{"compound": "ordered Mg0.75Cd0.25As2", "space_group": "C222", "method": "B1WC", "remark": "doubtful: it includes the strain energy of another functional's geometry", "energy of mixing from CdAs2 and MgAs2 in the I4122 structure [meV/atom]": -1.150}